formula; symmetry; method; result
BaCdSb₂; I4/mmm, no. 139; r2SCAN+rVV10; density of states at the Fermi energy including spin-orbit interaction 0.14 per eV per atom
Y₂Au₄ZnAl₃; P4̄m2, no. 115; r²SCAN; density of states at the Fermi energy including spin-orbit interaction 0.44 per eV per atom
RaCo₂CmO₅; P4/mmm, no. 123; r2SCAN+U; density of states at the Fermi energy including spin-orbit interaction 0.37 per eV per atom
Au₁₂Zn₃In; P4/mmm, no. 123; r²SCAN; density of states at the Fermi energy including spin-orbit interaction 0.30 per eV per atom
IrCu3Zn; P21/m; r²SCAN; "density of states at the Fermi energy including spin-orbit interaction 0.43 per eV per atom; cohesive energy including spin-orbit coupling 3.90 eV atom⁻¹"
Pd₂Au₃Sn₂; C2/m, no. 12; r²SCAN; density of states at the Fermi energy including spin-orbit interaction 0.31 per eV per atom
CaIr4Bi12; Im-3; r2SCAN+rVV10; density of states at the Fermi energy including spin-orbit interaction 0.26 per eV per atom
Sr₂RuIrIn₄; Amm2, no. 38; r²SCAN; density of states at the Fermi energy including spin-orbit interaction 0.57 per eV per atom
FePt₂; C2/m, no. 12; r²SCAN; "density of states at the Fermi energy including spin-orbit interaction 0.75 per eV per atom; cohesive energy including spin-orbit coupling 5.19 eV atom⁻¹"
Ti₅Al₂Sb; I4/mcm, no. 140; r²SCAN; density of states at the Fermi energy including spin-orbit interaction 0.84 per eV per atom
SnBiAs2; R3m; r2SCAN+rVV10; density of states at the Fermi energy including spin-orbit interaction 0.43 per eV per atom
VNi₅Pt₆; Cmmm, no. 65; r²SCAN; "density of states at the Fermi energy including spin-orbit interaction 0.87 per eV per atom; cohesive energy including spin-orbit coupling 5.12 eV atom⁻¹"